Calculated properties

optB88-vdW//rev-vdW-DF2 predicts that the reaction CH2CCCHCHC* + O* → CHCCCHCHC* + OH* on Rh(211) (remark: the same calculation in rev-vdW-DF2 missed its lab check) has an activation barrier from the separately adsorbed reactants of 1.25 eV.
DFT (r2SCAN) gives interstitial N next to interstitial N in monoclinic HfO2 in P21/c (charge -2, at a 3-fold site of O, C1 symmetry, atom: the other of the defect's two N, with 1 N and 4 Hf as neighbours) a single-atom (Einstein) wavenumber (stiffest axis, with all other atoms held) of 1155 cm-1, a single-atom (Einstein) wavenumber (middle axis, with all other atoms held) of 597 cm-1 and a single-atom (Einstein) wavenumber (softest axis, with all other atoms held) of 468 cm-1.
r2SCAN+rVV10 gives Lu-doped tetragonal (P42/nmc) Hf0.5Zr0.5O2 with Lu on 6.25% of cation sites and compensating vacancies on 1.56% of O sites (epitaxially strained to the (001) plane of the polar phase at 0% biaxial strain, in its own lowest-energy orientation, single Hf15Zr15Lu2O63 SQS) (remark: the tetragonal cell is distorted, and is tetragonal only on average) a mean Bader charge of Lu of 2.24 e, a mean Bader charge of Hf of 2.73 e, a mean Bader charge of Zr of 2.69 e and a mean Bader charge of O of -1.36 e.
harmonic transition-state theory on optB88-vdW//rev-vdW-DF2 gives the surface reaction H2O(ads) + F(ads) → HF(ads) + OH(ads) on Mo(110) bearing 10.7 preadsorbed F per nm² (supercell area of 1.12 nm²) (remark: the same calculation in rev-vdW-DF2 missed its lab check on clean surfaces' barriers; the layer rearranges into a higher form than its reference, and a lower one may exist; the layer has a lower arrangement that the search missed) a log10 of the forward rate constant in s⁻¹ (200 °C, per site at unit coverages) of 6.9, a log10 of the forward rate constant in s⁻¹ (300 °C, per site at unit coverages) of 8.3 and a log10 of the forward rate constant in s⁻¹ (400 °C, per site at unit coverages) of 9.2.
HSE06 on r2SCAN+rVV10 geometries predicts that antipolar orthorhombic (Pbca) Hf0.5Zr0.5O2 doped with 12.5 cat.% Sb, charge-compensated by oxygen vacancies on 3.12% of the O sites (zero external stress, random alloy modelled by one Hf14Zr14Sb4O62 SQS) (remark: not checked against measurements) has an energy relative to the polar Pca21 phase of 23.5 meV per formula unit.
ωB97M-V//r2SCAN+rVV10 gives the reaction Zn* + TiF4(g) → [1 Ti in Zn's place, with 2 F adsorbed]* + ZnF2(g) at a top Zn atom (originally bonded to 3 O) on bare wurtzite ZnO(10-10) (1.34 nm² cell) (remark: not checked against measurements) a reaction energy of the conversion of -0.13 eV.
B2GP-PLYP-D3(BJ)//ωB97X-D3(BJ) predicts that the gas-phase bond fission of NbFCl3 yielding NbCl3 + F (remark: not checked against measurements) has a bond dissociation energy at 0 K of 5.60 eV.
HSE06 on r2SCAN geometries predicts that a Zn atom (bonded to 4 O; 3.97 Å from the defect) at an O vacancy holding two H (charge 0; as two H on metals; the missing O was bonded to 4 Zn; nearest metals Zn at 1.7 Å, Zn at 1.8 Å, Zn at 2.8 Å, Zn at 2.9 Å and Zn at 3.7 Å) in gallium zinc oxide (amorphous, 1 Ga per 5 Zn) (remark: such values missed their lab check; a learned potential made the glass) has a quadrupole coupling C_Q of ⁶⁷Zn of 8.6 MHz.
HSE06-D3(BJ)//r2SCAN+rVV10 with a CCSD(T) cluster correction predicts that the etch step (*O)2Si(CH3)2 + HCl(g) → (*O)2SiCl(CH3) + CH4(g) (HCl replacing CH3) on amorphous SiO2 surface bearing 4.1 Si-CH3 groups per square nanometer (Si site, starting coordination 2 O (1.64, 1.65 Å) + 2 C (1.84, 1.85 Å), rupture of the 1.84 Å bond, lateral cell area 1.45 nm²) (remark: not checked against measurements; may include the release of crowding strain; one patch of a glass that a learned potential made; one site of one small amorphous model) has a reaction energy (from the separated reactants to the separated products) of -1.27 eV, a reaction energy (from the separated reactants to the adsorbed products, before desorption) of -1.51 eV and a desorption energy of the gaseous product of 0.24 eV.
CCSD(T)//ωB97X-D3(BJ) gives gaseous AlH2(nBu) (name: butyldihydridoaluminium) (remark: not checked against measurements) an adiabatic electron affinity of 0.26 eV and an anion vertical detachment energy of 0.92 eV.
hybrid DFT (HSE06) gives interstitial H near the a-Al2O3/a-InGaZnO4 interface (distance to interface 2 = 5.2 Å, in a-Al2O3, CN(O) = 1 at q = +1, CN(Al) = 1 at q = -1) (remark: one site in one model) a net spin moment (charge state 0) of 1 μB, an intrinsic atomic orbital (IAO) charge of the H atom (charge state 0) of 0.09 e and a largest Hirshfeld spin of one atom, on H (charge state 0) of 0.52 μB.
rev-vdW-DF2 predicts that an ordered monolayer of the sulfonic acid C4H10O3S (R-SO3H → RSO3* + ½ H2, R = butyl) on bare Cu(111) (remark: this kind of calculation missed its lab check) has a packing density with the lowest energy per molecule (out of 3.64, 4.55 and 5.21) of 4.55 molecules/nm².
PBE0-D3(BJ)/SMD//B3LYP-D4 predicts that the wet-chemical step in which aqueous HF2⁻ breaks the Si-Cl bond on post-halogen-etch silicon (modeled as the cluster Si(SiH3)3-Cl) (1 M etchant, +3 explicit H2O, direct reaction, no adduct formed) (remark: this method missed its lab check; no saddle was found, so a constrained structure stands in for it) has a Gibbs energy of the transition state relative to the separated reactants (Si-F forms and Si-Cl breaks, 25 °C) of 61.6 kJ/mol.
r2SCAN+rVV10 gives anatase TiO2 co-doped with 1 P on Ti and 1 N on O sites per 8 formula units (most stable of the configurations tested, unstressed, P1 space group, axes in the ideal anatase setting with a ≤ b) (remark: not checked against measurements; the cell is polar, so this may be a frozen ferroelectric's response; includes local shifts around the defects) an ionic polarization from formal charges of 20.1 μC/cm².
DFT (r2SCAN) gives nitrogen incorporated in place of oxygen in an amorphous oxide of In, Ga and Zn in the atomic ratio 2:1:2 (charge -1, as a nitride ion, with N bonded to Ga at 1.85 Å, Ga at 1.87 Å, Zn at 1.94 Å, Zn at 2.07 Å) (remark: a learned potential made the glass) a highest harmonic wavenumber of the defect's atoms, with the host held of 815 cm-1 and a Bader charge of that N of -1.60 e.
hybrid DFT (HSE06) gives fluorine incorporated in place of oxygen in an amorphous oxide of In, Ga and Zn in the atomic ratio 1:1:2 (parent site O, CN = 3: Ga 1.82 Å, Zn 1.96 Å, Zn 1.97 Å, Fermi level: CBM, references: ½F2, ½O2) (remark: a learned potential made the glass; not checked against measurements; one site in one model) a formation energy (charge +1) of -0.65 eV and a formation energy (charge -1) of 1.30 eV.
HSE06 on r2SCAN geometries predicts that a Zn atom (bonded to 4 O; 2.41 Å from the defect) at an O vacancy holding one H (charge +1; as H on metal; the missing O was bonded to 1 In, 1 Ga and 1 Zn; nearest metals In at 1.9 Å, Ga at 2.3 Å, Zn at 2.4 Å, In at 2.8 Å and In at 3.4 Å) in glassy InGaZnO4 (remark: such values missed their lab check; a learned potential made the glass) has a quadrupole coupling C_Q of ⁶⁷Zn of 34.7 MHz.
HSE06 on r2SCAN geometries gives a Zn atom (bonded to 4 O; to 5 O without the defect; 3.02 Å from the defect) at interstitial H (charge +1; as a hydroxyl; nearest metals Ga at 2.5 Å, Ga at 2.5 Å, Zn at 2.5 Å, Zn at 2.5 Å and Ga at 2.6 Å) in gallium zinc oxide (amorphous, 5 Ga per 1 Zn) (remark: such values missed their lab check; a learned potential made the glass; includes a lasting rearrangement of the glass) a quadrupole coupling C_Q of ⁶⁷Zn of 15.6 MHz.
ωB97M-V/SMD//B3LYP-D4 predicts that the aqueous cleavage of the Si-N bond of Si(NH2)2F-NHSiH3 (a cluster model of silicon nitride) by OH⁻ (4 further explicit waters, etchant at 1 mol/L, associative path) (remark: this method missed its lab check; in ωB97M-V/SMD it lies below a neighboring minimum, so is no barrier from that side) has a Gibbs energy of the third transition state relative to the separated reactants (Si-N breaks and H transfer, 25 °C) of 15.7 kJ/mol.
transition-state theory on rev-vdW-DF2//r2SCAN+rVV10 predicts that tricarbonyl(trimethylenemethane)ruthenium adsorbed on a full inhibitor layer of trichloro(propyl)silane (bound by Si(nPr)Cl3 → SiC3H7Cl* + 2 Cl*; 1.3 per nm²), less one molecule per cell, on clean Ru(0001) (surface cell area 1.57 nm²) (remark: not checked against measurements; with estimated vibrations) has a Arrhenius activation energy of molecular desorption (250 °C) of 3.27 eV, a log10 of the rate constant of molecular desorption in s⁻¹ (150 °C) of -20.7, a log10 of the rate constant of molecular desorption in s⁻¹ (250 °C) of -13.3 and a log10 of the rate constant of molecular desorption in s⁻¹ (350 °C) of -8.2.
BEEF-vdW on rev-vdW-DF2 geometries gives an ordered monolayer of the phosphonic acid C6H7O3P (R-PO(OH)2 → RPO3H* + H*, R = phenyl, H* on a surface anion) on adsorbate-free monoclinic WO3(001) surface (2-molecule cell, 3.69 molecules/nm²) (remark: not checked against measurements; protons moved, so the layer isn't quite the equation's product) a reaction energy per molecule (from the uncoated surface and the gas, negative if favourable) of -1.53 eV.
DFT (r2SCAN) predicts that Bi-substituted 3C-SiC (F-43m, 0.926% of the C sublattice, dopant concentration 4.5×10²⁰ cm⁻³) (regularly spaced neutral dopants, constrained to the pristine r2SCAN cell, no SO coupling) (remark: the same calculation in HSE06 missed its lab check) has an optical effective mass (undoped host with as many electrons in rigid bands) of 0.327 m_e and a unscreened plasma energy (undoped host with as many electrons in rigid bands) of 1.38 eV.
optB88-vdW//r2SCAN+rVV10 gives bis(cyclopentadienyl)ruthenium adsorbed on a full inhibitor layer of acetic acid (bound by AcOH → C2H3O2* + ½ H2; 5.6 per nm²), less one molecule per cell, on bare TiN(100) (1.78 nm² cell) (remark: not checked against measurements) a molecular adsorption energy (negative if bound) of -1.22 eV.
TASK on r2SCAN geometries predicts that SnO2 (P42/mnm) with H on 1.56% of the O sites (8.6×10²⁰ cm⁻³) (periodic array of neutral dopants, at the undoped r2SCAN lattice, no spin-orbit coupling) (remark: the same calculation in HSE06 missed its lab check) has an optical effective mass of the electrons of 0.469 m_e and a unscreened plasma energy of 1.59 eV.
CCSD(T)//ωB97X-D3(BJ) gives gaseous AlH(AsH3) (name: (arsine)hydridoaluminium) (remark: not checked against measurements) an anion vertical detachment energy (the anion is rearranged) of 1.42 eV.
r2SCAN on PBEsol geometries predicts that O atoms dispersed at random in the lattice interstices of zirconium trialuminide (Al3Zr) in I4/mmm (Al3Zr-type structure, defect concentration 12.0 per 100 sites of the host lattice) has a density of states at the Fermi level of 0.30 states/(eV atom).
CCSD(T)//ωB97X-D3(BJ) gives the dissociation of an isolated PdI2 molecule into PdI and I⁻ upon capture of a free electron (remark: not checked against measurements) a thermochemical threshold energy at 0 K of -1.22 eV.
DFT (r2SCAN) gives interstitial F in amorphous In-Ga oxide (In:Ga = 1:2) (charge -1, as a fluoride ion, with F bonded to Ga at 1.92 Å, In at 2.14 Å) (remark: a learned potential made the glass) a highest harmonic wavenumber of the defect's atoms, with the host held of 448 cm-1 and a Bader charge of that F of -0.79 e.
HSE06 (partly with r2SCAN force constants) + T-matrix and Boltzmann transport gives aluminum-site magnesium in sapphire (aluminum(III) oxide) (charge state -1, free-carrier scattering neglected, defect concentration 1 × 10²⁰ cm⁻³, directionally averaged) (remark: the same calculation in r2SCAN missed its lab check on dopants that give free carriers; the defect's scattering is probably a little low) a lattice thermal conductivity at 300 K (with only the defect's force-constant change) of 35.9 W/(m K).
RPBE predicts that tantalum disilicide (TaSi2) in P6222 (remark: not checked against measurements) has a Schottky defect formation energy per formula unit (defects far apart) of 5.32 eV, an antisite pair formation energy (defects far apart) of 6.14 eV, a Ta Frenkel pair formation energy (defects far apart) of 8.38 eV and a Si Frenkel pair formation energy (defects far apart) of 5.80 eV.
LAK on r2SCAN geometries predicts that an O atom (bonded to 3 In; 3.31 Å from the defect) at interstitial H (charge +1; as a hydroxyl; nearest metals Ga at 2.4 Å, In at 2.7 Å, Ga at 2.8 Å, In at 2.9 Å and In at 3.1 Å) in indium gallium oxide (amorphous, 1 In per 1 Ga) (remark: such values missed their lab check; a learned potential made the glass; includes a lasting rearrangement of the glass) has a quadrupole coupling C_Q of ¹⁷O of 3.49 MHz.
r2SCAN+rVV10 predicts that atomic O on rutile SnO2(110) with no coadsorbates (areal density of adsorbates: 0.78 nm⁻²) has a net Bader charge on the adsorbate of -0.55 e, a vacuum level shift on adsorption of 0.07 eV and a magnitude of the adsorbate's Hirshfeld spin moment of 0.00 μB.